- K2 Sb6 Sn2 Zn3 [#217], Zn(i): DFT (r2SCAN) (remark: in a cell of 26 atoms) relaxation volume of one Zn interstitial 44.1 Å³